DFT results

HSE06 on r²SCAN geometries gives an O atom (bonded to 1 In and 3 Zn; 2.63 Å from the defect) at an O vacancy (charge 0; the missing O was bonded to 1 In and 3 Zn; nearest metals Zn at 1.6 Å, In at 1.7 Å, Zn at 1.8 Å, Zn at 2.8 Å and Zn at 3.3 Å) in InGaZnO4 in the amorphous phase (remark: such values missed their lab check; a learned potential made the glass; includes a lasting rearrangement of the glass; the sign means little, as η is near 1) a C_Q(¹⁷O) of 1.62 MHz.